DFT results

Compound  System  Theory  Remark  log10(r_net / s⁻¹) per site at 150 °C, competing reactions neglected  log10(r_net / s⁻¹) per site at 250 °C, competing reactions neglected  log10(r_net / s⁻¹) per site at 350 °C, competing reactions neglected
amorphous SiO2 with 4.1 OH per nm²  reaction O-H* + Ru(EtCp)2 → O-Ru(EtCp)* + EtCpH (Ru(EtCp)2 = bis(ethylcyclopentadienyl)ruthenium) at a full inhibitor layer of 1,3-diisopropylimidazol-2-ylidene (bound by IiPr + H* → C9H17N2*; 0.7 per nm²), 1.45 nm² cell, gas at 10 Pa  transition-state theory on HSE06-D3(BJ)//r2SCAN+rVV10  not checked against measurements; one patch of a glass that a learned potential made; the product can fall back, so it assumes a further step that takes 1 s; the slab has a lower form; with estimated vibrations  -19.2  -17.9  -15.0